{"formula": "one F atom on free-standing monolayer 1H-MoS2 with O in place of one S of the upper face", "case": "at the transition state for passing through", "xc": "HSE06-D3(BJ) on r²SCAN+rVV10 geometries", "total magnetic moment μ_tot (spin contribution) [μB]": 1, "computed E_g at Γ (81-atom periodic sheet) [eV]": 0.96}
{"formula": "the gas-phase reaction [Sc(OMe)3]2 → 2 Sc(OMe)3", "xc": "PBE0-D3(BJ)", "remark": "not checked against measurements", "heat of dissociation at 298 K [kJ mol⁻¹]": 249.6, "reaction entropy change at 298 K, 1 bar [J/(mol K)]": 216}
{"formula": "breakdown of CH2C already adsorbed on Si-terminated CoSi2(111) into CH2* and adsorbed C", "xc": "harmonic transition-state theory on RPBE//rev-vdW-DF2", "remark": "the surface itself rearranges", "log10 of the rate constant of the forward reaction in s⁻¹ at 200 °C": -5.4, "log10 of the rate constant of the forward reaction in s⁻¹ at 300 °C": -2.4, "log10 of the rate constant of the forward reaction in s⁻¹ at 400 °C": -0.2, "log10 of the reverse reaction rate per site in s⁻¹ at unit coverages and 300 °C": 7.2}
{"formula": "amorphous In-Ga oxide (In:Ga = 1:1)", "case": "In atom (neighbours O at 2.04, 2.07, 2.08 and 2.10 Å; nearest metal Ga at 3.14 Å; 2.22 Å from the defect) at an O vacancy (charge +2; the missing O was bonded to 2 In and 1 Ga; nearest metals In at 2.2 Å, In at 2.4 Å, Ga at 2.8 Å, Ga at 3.1 Å and Ga at 3.4 Å)", "xc": "HSE06 on r²SCAN geometries", "remark": "such values missed their lab check, which had only other elements; a learned potential made the glass; includes a lasting rearrangement of the glass", "C_Q (e²qQ/h) of ¹¹⁵In [MHz]": 414, "η_Q": 0.12}